With MACE-MPA-0 (machine-learned potential), we obtain for BaO6SrTa2 (P4/mmm, tetragonal) a volume of 14 Å³ per atom. Calculations on C14H8O2 (P21/c, monoclinic) (at a pressure of 1.5 GPa) with rev-vdW-DF2 yield a mean electron effective mass of 2.52 electron masses. Calculations on Pd3P2O8 (P-1) with r2SCAN yield a formation energy of -1.4 eV per atom. Calculations on Bi2S2Se (Immm, orthorhombic) with r2SCAN0 yield a volume of 30 Å³ per atom. With PBEsol, we obtain for Ag2BrI3Pt (Amm2, orthorhombic) a formation energy of -0.2 eV per atom. With SevenNet-l3i5 (machine-learned potential), we obtain for C3Hf2NZr2 (R-3m, rhombohedral) a shear modulus (Hill average) of 138.8 GPa, a Young's modulus (Hill average) of 347.0 GPa, an elastic constant C11 of 419.1 GPa, an elastic constant C12 of 143.8 GPa, an elastic constant C13 of 140.9 GPa and an elastic constant C33 of 395.6 GPa. Calculations on CuAg3Hg2Si2S8 (P1) with BEEF-vdW yield a computed smallest direct gap of 0.612 eV. Calculations on Ag8In2PbSb4Sn (Cmmm, orthorhombic) with HSE06 yield a formation energy of 0.2 eV per atom. With rev-vdW-DF2, we obtain for AsS2 (P42nm, tetragonal) a volume of 27 Å³ per atom. Calculations on Bi6O8S (R-3, rhombohedral) (at a pressure of 10 GPa) with PBEsol yield a lattice constant a of 6.471 Å, a lattice constant c of 18.81 Å, a density of 10.33 g/cm³, a mean distance to the nearest neighbour of 2.217 Å, a shortest distance from Bi to its first shell of neighbours of 2.145 Å and a longest distance from Bi to its first shell of neighbours of 2.418 Å. Calculations on Ag2STe2 (C2/m, monoclinic) (-1.5% uniaxial deformation along [010]) with PBEsol yield a volume of 26 Å³ per atom. With r2SCAN+rVV10, we obtain for F2NiPt (R-3m, rhombohedral) (biaxially strained by +1.2% in the (0001) plane) a net magnetic moment of 0.5 μB per atom. With r2SCAN, we obtain for CuNbO3 (R-3) a formation energy of -2.1 eV per atom. With vdW-DF3-opt1, we obtain for BaBrPb (R-3m, rhombohedral) a volume of 37 Å³ per atom. With PBEsol, we obtain for GeNiTi (P-6m2, hexagonal) a lowest optical phonon at the zone centre (negative if imaginary) of 117.0 cm⁻¹. Calculations on Co6TiW (Fm-3m, cubic) with r2SCAN yield a density of 10.87 g/cm³, a mean distance to the nearest neighbour of 2.509 Å, a lattice constant a of 7.098 Å and a mean distance from the W site to its 12 nearest neighbours of 2.509 Å. With SevenNet-l3i5 (machine-learned potential), we obtain for Bi4Sc5Se (Immm, orthorhombic) a lowest optical phonon at the zone centre (negative if imaginary) of -59.37 cm⁻¹. Calculations on FeGa (Pm-3m, cubic) with RPA@PBEsol (remark: doubtful: it includes the strain energy of another functional's geometry) yield a formation energy of -0.1 eV per atom. Calculations on Lu4S4Te3 (C2/m, monoclinic) with PET-OMat-S (machine-learned potential) yield a volume of 26 Å³ per atom. Calculations on Cu3Nb (I4/mmm, tetragonal) with r2SCAN yield a volume of 13 Å³ per atom. Calculations on Pb3Sn3SSe5 (P3m1) with TPSS (remark: doubtful: the gap is so narrow that the bands may be inverted) yield a hole mass (harmonic mean over directions) of 0.220 m_e. With PBEsol, we obtain for URhIn (P-62m) (+1.5% biaxial strain in the (0001) plane) a density of states within about 0.2 eV of the Fermi level of 2.163 states/eV per atom, a spin polarisation near the Fermi level of 58.11 %, a largest spin moment on one atom of 1.683 μB, an energy relative to the unstrained cell of 2.773 meV/atom and a mean in-plane stress, positive in tension of 0.989 GPa. Calculations on CsHgN3O6 (R3, rhombohedral) (biaxially strained by -3% in the (0001) plane) with HSE06 yield a computed smallest direct gap of 3.784 eV, an energy relative to the unstrained cell of 4.753 meV/atom and a mean in-plane stress, positive in tension of -1.440 GPa. With r2SCAN, we obtain for Co6PtRh (P4/mmm, tetragonal) (biaxially strained by -3% in the (100) plane) a density of states within about 0.2 eV of the Fermi level of 0.785 states/eV per atom, a spin polarisation near the Fermi level of -62.28 % and a largest spin moment on one atom of 2.043 μB. Calculations on C26H16Se2 (P21/c, monoclinic) with HSE06+D3 yield a computed smallest direct gap of 2.881 eV. Calculations on Ba2SrFe3O9 (P-3m1) (+2.25% shear strain between [11-20] and [1-100]) with r2SCAN yield a mean distance to the nearest neighbour of 2.063 Å. Calculations on InAl3SbAs3 (P3m1) (+2% biaxial strain in the (0001) plane) with r2SCAN yield a mean electron effective mass of 0.12 electron masses. With SCAN+rVV10, we obtain for VCo7 (P-6m2) (remark: doubtful) a computed band gap of 0.0 eV. Calculations on S4Sb4Si3Sn (P1, triclinic) with PET-OMat-S+D3(BJ) (machine-learned potential) (remark: without LO-TO splitting) yield a highest zone-center phonon frequency of 506 cm⁻¹. With PBEsol, we obtain for In3Ta5 (Cmmm, orthorhombic) a volume of 19 Å³ per atom. Calculations on PtS8Sn3 (P-3m1, trigonal) with r2SCAN+D3(BJ) yield a formation energy of -0.6 eV per atom. Calculations on CsHg2TlTe4 (I222) with PET-OMat-S (machine-learned potential) yield a volume of 45 Å³ per atom.